First-principles data

Formula  Symmetry  Method  Computed band gap [eV]
Li9NSe3  Pm-3m  HSE06  3.2
BAl3N2P2  P3m1  HSE12s  0.0
C6H8O4  P1  M06  5.6
Zn2SnSiSb4  I-4  PBEsol  0.2